Simulation summary

Calculations on GaNi$_{4}$Ti (space group Cmmm) (keeping the ScNi$_{4}$Ga lattice) with r2SCAN+SOC yield a DOS within ~0.2 eV of E$_{F}$ of 0.807 states/eV per atom. With DFT-PBEsol, we obtain for rock-salt CaSe (space group Fm-3m) (+1.5% uniaxial strain along [111]) an atomic volume of 25.4 A^3/atom. With DFT-PBEsol, we obtain for Al$_{3}$Ru$_{4}$Ta (space group Pmmm) an electron-phonon resistivity at 300 K of 12.7 μΩ·cm. Calculations on Ag2CdSiSeTe3 (space group Cm) with DFT (LDA) yield a theoretical VBM–CBM gap of 0.23 eV. With PET-MAD-S 1.6 (machine-learned potential), we obtain for NiSn (space group P213) a lowest optical-branch frequency at the BZ center (negative for an imaginary mode) of 77.47 cm-1. With hybrid DFT (HSE06), we obtain for CsYS2 (space group R3m) a theoretical minimum direct band gap of 3.809 eV. With DFT-PBEsol, we obtain for InAl$_{3}$NPAs$_{2}$ (space group Amm2) (remark: doubtful: the cell and its end members may not have kept one structure) a mixing enthalpy with respect to Amm2 Al$_{4}$NPAs$_{2}$ and Amm2 In$_{4}$NPAs$_{2}$ of 44.80 meV per atom. With HLE17, we obtain for Sc2GaAlN4 (space group P4/mmm) a hole effective mass (harmonic mean over directions) of 0.313 m_e.